{"compound": "Ta2Nb3Mo4", "space_group": "#164", "method": "r²SCAN", "colour CIELAB (L*)": 81, "colour CIELAB (a*)": 1, "colour CIELAB (b*)": 1, "colour CIELAB (C*)": 1}
{"compound": "Zr2VPd9", "space_group": "#123", "method": "r²SCAN", "states at the Fermi level [per eV per atom]": 0.25}
{"compound": "YNiSn2", "space_group": "#71", "method": "r²SCAN", "nearest neighbours (Ni–Sn) [Å]": 2.50, "nearest neighbours (Y–Sn) [Å]": 3.06, "nearest neighbours (Y–Ni) [Å]": 3.30}
{"compound": "Mg7In4Sn", "space_group": "#164", "system": "119Sn Mössbauer spectrum", "method": "r²SCAN", "isomer shift against CaSnO3 or SnO2 (Sn) [mm/s]": 2.46, "quadrupole splitting (Sn) [mm/s]": 1.66, "field gradient Vzz (Sn) [×10²¹ V/m²]": -20.0, "field gradient's asymmetry (Sn)": 0.00}
{"compound": "MgHfRh2", "space_group": "P4/mmm", "method": "r²SCAN", "quadrupole coupling size (Hf) [MHz]": 261, "highest NQR line (Hf) [MHz]": 55.9, "field gradient Vzz (Rh) [×10²¹ V/m²]": -6.47, "field gradient's asymmetry (Rh)": 0.19}
{"compound": "LaPdZn2Si", "space_group": "#44", "method": "r²SCAN", "quadrupole coupling size (Pd) [MHz]": 78.0, "highest NQR line (Pd) [MHz]": 22.4, "field gradient Vzz (Si) [×10²¹ V/m²]": 2.21, "field gradient's asymmetry (Si)": 0.57}
{"compound": "CoPdO4", "space_group": "#14", "method": "r²SCAN+U", "mean Bader charge (Co) [e]": 1.64, "mean Bader charge (Pd) [e]": 1.63, "mean Bader charge (O) [e]": -0.82}
{"compound": "Sr2Ni5Zn5", "space_group": "#47", "method": "r²SCAN", "elastic constant (C11) [GPa]": 192, "elastic constant (C12) [GPa]": 78.3, "elastic constant (C13) [GPa]": 62.4, "elastic constant (C22) [GPa]": 156, "elastic constant (C23) [GPa]": 52.5, "elastic constant (C33) [GPa]": 152}
{"compound": "ScB9N", "space_group": "#166", "method": "r²SCAN", "quadrupole coupling size (N) [MHz]": 2.31, "highest NQR line (N) [MHz]": 1.74}
{"compound": "La2Ni4Ge3As", "space_group": "P4mm", "method": "r²SCAN", "density [g/cm³]": 7.74}
{"compound": "V2CrRh9", "space_group": "P4/mmm", "method": "r²SCAN", "volume [Å³/atom]": 13}
{"compound": "C10H6N8", "space_group": "#14", "method": "r²SCAN+rVV10", "energy above hull [meV/atom]": 359, "cohesive energy [eV/atom]": 5.18, "density [g/cm³]": 1.65}
{"compound": "Cd(BF4)I", "space_group": "#12", "method": "r²SCAN+rVV10", "hole mass (along b) [m_e]": 2.1, "hole mass (at 4° from the normal to the ab plane) [m_e]": 4.6, "hole mass (at 4° from a) [m_e]": 6.6}
{"compound": "AgAlI4", "space_group": "#82", "method": "r²SCAN shifted to the HSE06 gap+SOC", "refractive index at 589 nm (across c)": 2.12, "refractive index at 589 nm (along c)": 2.11}
{"compound": "sulvanite-type Cu3VTe4", "space_group": "#215", "method": "r²SCAN+rVV10", "nearest neighbours (Cu–Te) [Å]": 2.54, "nearest neighbours (V–Te) [Å]": 2.56}
{"compound": "TaMnRuGa", "space_group": "#216", "method": "r²SCAN", "absorption of a small sphere in water (400 to 700 nm) [μm²/μm³]": 9.9, "absorption of a small sphere in water (700 to 1350 nm) [μm²/μm³]": 4.9}
{"compound": "AgAu5Ge", "space_group": "#123", "method": "r²SCAN", "electrons per atom (filled shells, Ag 4d)": 9.9, "band centre from the Fermi level (filled shells, Ag 4d) [eV]": -4.45, "electrons per atom (filled shells, Au 5d)": 9.7, "band centre from the Fermi level (filled shells, Au 5d) [eV]": -4.54, "electrons per atom (filled shells, Ge 4s)": 1.6, "band centre from the Fermi level (filled shells, Ge 4s) [eV]": -9.23}
{"compound": "MnCo2Sn3", "space_group": "#65", "method": "r²SCAN", "shear modulus [GPa]": 59.7, "Young's modulus [GPa]": 149, "Poisson ratio": 0.25, "density [g/cm³]": 8.19, "hydrostatic bulk modulus [GPa]": 98.6, "universal anisotropy index": 0.15}
{"compound": "AgSb2F12", "space_group": "#2", "system": "121Sb Mössbauer spectrum", "method": "r²SCAN+rVV10", "isomer shift against InSb (Sb) [mm/s]": 9.66, "quadrupole coupling (Sb) [mm/s]": -2.49, "field gradient Vzz (Sb) [×10²¹ V/m²]": 5.68, "field gradient's asymmetry (Sb)": 0.74}
{"compound": "C7H8N2", "space_group": "I-4", "method": "r²SCAN+rVV10 shifted to the HSE06 gap", "refractive index at long wavelengths": 1.79, "electronic permittivity": 3.19, "refractive index at 589 nm": 1.83, "birefringence at long wavelengths": 0.091, "birefringence at 589 nm": 0.101, "Abbe number": 22}
{"compound": "Ba7Ga10", "space_group": "#166", "method": "r²SCAN", "volume [Å³/atom]": 29}
{"compound": "LaAg2In2", "space_group": "#139", "method": "r²SCAN", "volume [Å³/atom]": 24}
{"compound": "BaRh2Cu", "space_group": "#160", "method": "r²SCAN", "mean Bader charge (Ba) [e]": 1.27, "mean Bader charge (Rh) [e]": -0.56, "mean Bader charge (Cu) [e]": -0.15}
{"compound": "HfRuSi", "space_group": "#189", "method": "r²SCAN", "remark": "metallic, and in good metals electrons carry most of the heat", "bulk over shear modulus": 1.84, "longitudinal sound speed [km/s]": 5.79, "transverse sound speed [km/s]": 3.25, "mean sound speed [km/s]": 3.62, "Debye temperature [K]": 432, "minimum lattice thermal conductivity [W/(m K)]": 1.1}